Calculated properties

Calculations on the Lu–W complex (Lu$_{\mathrm{Hf}}$–W$_{\mathrm{Hf}}$) in monoclinic hafnium(IV) oxide (charge -1, spin 1, about C1 symmetry, nucleus: W with 7 O at 1.99 to 2.19 Å, part of the defect and with the most spin) with PBEsol on HSE06 geometries (remark: transition-metal guests' couplings missed their lab check; much of the isotropic part may be the PAW potential's error; the PAW potential made test molecules' isotropic parts too large; the orbital term is left out, and may be large; the isotropic part lacks core polarization) yield a ¹⁸³W isotropic hyperfine coupling constant of -109 MHz.
With GGA-PBEsol, we obtain for the band of the O-H stretch of hydrogen-bonded OH bonded to Si (the lower in wavenumber of 2 such; one mode per cell) at the reacting site before the step Zr-O-H* + HfCl4 → Zr-O-HfCl3* + HCl (earlier: ZrCl4 binds at O-H and loses Cl as HCl, then H2O replaces the grafted group's Cl with OH, releasing HCl (three times)) on (101) surface of α-cristobalite SiO$_2$ with 4.9 Q³ silanols/nm² (cell covering 1.6 square nanometres) (remark: not checked against measurements; rough, from few k-points) an infrared band strength per cell, summed over the two in-plane axes of 2600 km/mol.